According to r2SCAN, Ti4NbN (C2/c, no. 15) has an elastic tensor component C11 of 238 GPa, an elastic tensor component C12 of 88.2 GPa, an elastic tensor component C13 of 100 GPa, an elastic tensor component C22 of 222 GPa, an elastic tensor component C23 of 135 GPa and an elastic tensor component C33 of 240 GPa.

At the r2SCAN level, Ag2AuSnS4 (I-42m, no. 121) shows an average Bader volume of Ag of 21.6 Å3, an average Bader volume of Au of 24.9 Å3, an average Bader volume of Sn of 19.1 Å3 and an average Bader volume of S of 25.5 Å3.

According to r²SCAN+U, AgNiF6 (R-3, no. 148) has a magnetic moment of 0.12 Bohr magnetons per atom.

At the r²SCAN+U level, Ce4UO10 (I4/m, no. 87) shows a Bader partial charge averaged over Ce sites of 2.38 e, a Bader partial charge averaged over U sites of 2.87 e and a Bader partial charge averaged over O sites of -1.24 e.

At the r²SCAN+rVV10 level, LaAgSnTe3 (Cmcm) shows a Sn-site Vzz of -4.40 ×10²¹ V/m² and a η of the EFG at Sn of 0.28.

According to r2SCAN, Ba2Ga3Al4Sn (P-4m2, no. 115) has a Ba 5p PDOS per atom integrated over occupied states of 5.9, an occupied Ba 5p band center relative to the Fermi level of -13.95 eV, a Ga 4s PDOS per atom integrated over occupied states of 1.2, an occupied Ga 4s band center relative to the Fermi level of -6.58 eV, a Ga 4p PDOS per atom integrated over occupied states of 2.5 and an occupied Ga 4p band center relative to the Fermi level of -2.93 eV.

At the r2SCAN level, Nb4C3 (R3m, no. 160) shows a g(EF) of 0.36 per eV per atom.

According to r²SCAN+rVV10, TlAgHgS2 (C2/m, no. 12) has a hole effective mass along the b axis of 0.31 m0, a hole effective mass at 2° from [10−1] of 0.56 m0 and a hole effective mass at 22° from the normal to the ab plane of 2.8 m0.

According to r²SCAN+U+rVV10, In2CrCl4 (I4/mmm) has an absolute value of eQV_zz/h at the chromium nucleus of 13.7 MHz and a position of the highest-frequency peak in the chromium NQR spectrum of 6.85 MHz.

According to r2SCAN, Zr4PdZn3 (P4/mmm, no. 123) has a Zr 4d PDOS per atom integrated over occupied states of 3.4, an occupied Zr 4d band center relative to the Fermi level of -1.96 eV, a Pd 4d PDOS per atom integrated over occupied states of 9.2, an occupied Pd 4d band center relative to the Fermi level of -3.86 eV, a Zn 3d PDOS per atom integrated over occupied states of 9.9 and an occupied Zn 3d band center relative to the Fermi level of -7.41 eV.

According to r²SCAN+U, LiCrGe2O6 (C2/c, no. 15) has a hole effective mass along the b axis of 3.7 m0, a mh* (2° from c) of 11 m0 and a mh* (2° from a*) of 35 m0.

According to r2SCAN, Ca3Ga2Ge4 (C2/m, no. 12) has a ratio of absorption cross-section to particle volume for a small sphere suspended in water at wavelengths of 400 to 700 nm of 8.7 μm²/μm³ and a ratio of absorption cross-section to particle volume for a small sphere suspended in water at wavelengths of 700 to 1350 nm of 2.7 μm²/μm³.

At the r2SCAN level, SrCaZn2 (Amm2, no. 38) shows an absolute value of eQV_zz/h at the calcium nucleus of 0.989 MHz and a position of the highest-frequency peak in the calcium NQR spectrum of 0.205 MHz.

According to HSE06, SbSe (Imm2, no. 44) has a computed SOC-corrected band gap of 0.05 eV.

At the r²SCAN+rVV10 level, K2Y2PuS6 (C2/m, no. 12) shows an energy above the hull (EAH) of 33 meV/atom, a cohesive energy of 5.04 eV/atom, a mass density of 3.77 g/cc and a formation energy with SOC of -2.082 eV/atom.

At the r2SCAN level, La2Ga2Sn (P4/mbm) shows a ratio of absorption cross-section to particle volume for a small sphere suspended in water at wavelengths of 400 to 700 nm of 14 μm²/μm³ and a ratio of absorption cross-section to particle volume for a small sphere suspended in water at wavelengths of 700 to 1350 nm of 4.5 μm²/μm³.